Computed values

compound, space group, system, method, V/N [Å3/atom]
V6WFe, Amm2, -0.5% biaxial strain in the (001) plane, r2SCAN+rVV10, 12.9